Compound & Space group & System & Theory & Energy of formation [eV/atom] \\
\hline
Bi₃ZrIr₄O₁₄ (bismuth zirconium iridium oxide) & R3̄m & - & r²SCAN & -1.4 \\
TbInSiO₅ & P2₁/c & - & r²SCAN & -3.0 \\
Ge₃WN₆ & P1̄ & no spin & r²SCAN & -0.1 \\
Ir₂WTe₆ (iridium tungsten telluride) & R3m & - & r2SCAN+rVV10 & -0.2 \\
Hg₂O (mercurous oxide) & Cmcm & - & r2SCAN+rVV10 & -0.2 \\
ordered CuFeTe₀.₅Se₁.₅ & C2 & - & r²SCAN & -0.3 \\
Mn3Fe8O16 & Ama2 & - & r2SCAN+U & -1.8 \\
ZrAs₂Se₅ & C2/m & - & r2SCAN+rVV10 & -0.6 \\
Ta₅Ge (tantalum germanide) & P2₁ & - & r²SCAN & -0.2 \\
ZrCo3 & R-3m & - & r²SCAN & -0.2 \\
BiSc₂AlTe₅ (bismuth scandium aluminum telluride) & P3m1 & - & r2SCAN+rVV10 & -0.9 \\
SrYO₂ (strontium yttrium oxide) & Pca2₁ & - & r2SCAN+rVV10 & -3.1 \\
Hg₂MnF₆ (mercury manganese fluoride) & P1̄ & - & r2SCAN+U+rVV10 & -2.1 \\
Mg₂CrBi intermetallic & Cmcm & - & r2SCAN+rVV10 & -0.1 \\
Hf₂GeO₆ & Pbcn & - & r²SCAN & -3.1 \\
Sc2Rh3In & P-3m1 & - & r²SCAN & -1.0 \\
BaY₂TiO₆ (barium yttrium titanium oxide) & P2₁ & - & r²SCAN & -3.6 \\
BaGe₂O₄ & P3 & - & r²SCAN & -2.1 \\
BaNiTe3 & Pnma & - & r²SCAN & -0.8 \\
Ca₃TbAlTi₃O₁₂ & Pc & - & B3LYP & -3.5 \\
RbKO (rubidium potassium oxide) & R3̄m & - & r²SCAN & -1.1 \\
Ga2VO4 & Imma & - & r2SCAN+U & -2.2 \\
BaYGe2 & P21/c & - & r²SCAN & -0.8 \\
NiFe₂SiO₆ & P1̄ & - & HSE06 & -2.0 \\
Nb₂MoO₆ (niobium molybdenum oxide) & P2₁/m & - & HSE06 & -2.4 \\
Sr₂CoSe₄ (strontium cobalt selenide) & P2₁/c & - & r²SCAN & -1.4 \\
Ti₄In₃B₂ (titanium indium boride) & Pmmm & - & r²SCAN & -0.5 \\
NiCoSe₄ (nickel cobalt selenide) & Pca2₁ & - & r²SCAN & -0.3 \\
chalcopyrite zinc tin nitride & - & - & PBEsol & 0.0 \\
AgV2O5 & C2/m & - & r2SCAN+U & -2.0 \\
Ca2CuIn & Pmmn & - & r²SCAN & -0.3 \\
BaNi₂Al intermetallic & P2/m & - & r²SCAN & -0.3 \\